| Formula | Theory | Remark | log₁₀(doping limit/cm⁻³) |
|---|---|---|---|
| Zn-doped GaAs (10^18.7 cm⁻³) grown at 800 °C with an anion share of 0 | Our DFT code (r2SCAN) | in holes, at the solubility limit | 19.81 |
| GaP doped to 10^19.3 cm⁻³ with beryllium, grown at 1000 °C in 10^−1 bar of hydrogen with the anion chemical potential a fraction 0.35 of the way from the anion-poor to the anion-rich limit, and subsequently annealed at 475 °C | Our DFT code (r2SCAN) | in holes, at the solubility limit | 20.22 |
| GaSb–GaAs alloy (20% GaAs) doped with Zn to 10^18.2 cm⁻³ and grown at 450 °C at anion share 0.3 | VASP (PBEsol with hybrid band edges) | in holes, at the solubility limit | 19.71 |
| solid solution of 30 mol% WS₂ in MoS₂, Ta-doped at a level of 10^20.7 cm⁻³, grown under hydrogen (10^−4 bar, 1100 °C, anion share 1) and thermally annealed at 675 °C | Our DFT code (r2SCAN) | hydrogen from H2 or its compound with the anion, whichever gives it the lower chemical potential; in holes, at the solubility limit | 20.63 |
| MoS2 with 5% WS2, doped with 10^20.6 cm⁻³ Nb and 10^16.3 cm⁻³ O, grown at 1100 °C with anion share 1 and 10^−4 bar of hydrogen, annealed at 675 °C | Our DFT code (r2SCAN) | hydrogen from H2 or its compound with the anion, whichever gives it the lower chemical potential; in holes, at the solubility limit | 20.71 |
| Si:B,Sb grown at 850 °C with [B] = 10^19.8 cm⁻³ and [Sb] = 10^18.4 cm⁻³ | VASP (PBEsol) | in holes, at the solubility limit | 19.57 |
| Ge:Ga (N_Ga = 10^20.12 cm⁻³, T_growth = 825 °C) | VASP (PBEsol with hybrid band edges) | in holes, at the solubility limit | 20.61 |
| 4H-SiC with aluminum and tin doping concentrations of 10^20.5 and 10^17.2 cm^-3, respectively, grown at 2200 °C, an anion share of 1 and a hydrogen pressure of 10^−1 bar | VASP (PBEsol with hybrid band edges) | hydrogen from H2 or its compound with the anion, whichever gives it the lower chemical potential; in holes, at the solubility limit | 18.02 |
| P-doped CdTe (10^18.3 cm⁻³) grown at 1000 °C with an anion share of 0.2 | HSE (33% exact exchange) defect energies in mass action | in holes, at the solubility limit | 18.77 |
| GaAs–GaP alloy (40% GaP) doped with Be to 10^17.9 cm⁻³ and grown at 900 °C at anion share 0.4 | Our DFT code (r2SCAN) | in holes, at the solubility limit | 20.41 |
| CuAlO₂ grown at 1080 °C (anion share 0.6, Cu share 1) with Mg at a doping level of 10^16.6 cm⁻³ | VASP (PBEsol) | in holes, at the solubility limit | 20.70 |
| GaSb, doped with 10^18.5 cm⁻³ Zn, grown at 520 °C with anion share 0.5 | Our DFT code (r2SCAN) | in holes, at the solubility limit | 20.61 |
| ZnTe, doped with 10^17 cm⁻³ P, grown at 700 °C with anion share 0.5 | VASP (PBEsol) | in holes, at the solubility limit | 19.68 |
| Mg-doped GaAs (10^18.5 cm⁻³) grown at 850 °C with an anion share of 0.5 | VASP (PBEsol with hybrid band edges) | in holes, at the solubility limit | 18.80 |
| CdTe–ZnTe alloy (50% ZnTe) doped with P to 10^17 cm⁻³ and grown at 800 °C at anion share 0 | Our DFT code (r2SCAN) | in holes, at the solubility limit | 19.89 |
| SnSe–SnS alloy (40% SnS) doped with Li to 10^18.6 cm⁻³ and grown at 700 °C at anion share 0.9 | VASP (PBEsol with hybrid band edges) | in holes, at the solubility limit | 20.23 |
| 4H-SiC, doped with 10^18.4 cm⁻³ Al and 10^17.2 cm⁻³ Sn, grown at 2200 °C with anion share 1 and 10^−1 bar of hydrogen | Our DFT code (r2SCAN) | hydrogen from H2 or its compound with the anion, whichever gives it the lower chemical potential; in holes, at the solubility limit | 20.65 |
| Al-doped 4H-SiC (N_Al = 10^20.15 cm⁻³, T_growth = 2175 °C, anion share = 1) | HSE06 defect energies in mass action | in holes, at the solubility limit | 19.33 |
| diamond (C), doped with 10^17.4 cm⁻³ B, grown at 975 °C | Our DFT code (r2SCAN) | in holes, at the solubility limit | 17.76 |
| Nb-doped WSe₂ (10^20.4 cm⁻³) grown at 1000 °C with an anion share of 0.7 | VASP (PBEsol with hybrid band edges) | in holes, at the solubility limit | 20.78 |
| Nb-doped MoS₂ (10^19.5 cm⁻³) grown at 1100 °C with an anion share of 0.85 | HSE06 defect energies in mass action | in holes, at the solubility limit | 20.67 |
| aluminum-doped 4H-SiC with a doping concentration of 10^19.6 cm⁻³, annealed at 1200 °C after growth at 2200 °C, an anion share of 1 and a hydrogen pressure of 10^−1 bar | VASP (PBEsol with hybrid band edges) | hydrogen from H2 or its compound with the anion, whichever gives it the lower chemical potential; in holes, at the solubility limit | 18.02 |
| SnO, doped with 10^19.9 cm⁻³ Na, grown at 700 °C with anion share 1 and 10^−2.5 bar of hydrogen, annealed at 275 °C | VASP (PBEsol) | hydrogen from H2 or its compound with the anion, whichever gives it the lower chemical potential; in holes, at the solubility limit | 19.66 |
| BP, doped with 10^19 cm⁻³ Be, grown at 1100 °C with anion share 0.5 | HSE (25% exact exchange, 33% in cubic BN) defect energies in mass action | in holes, at the solubility limit | 18.47 |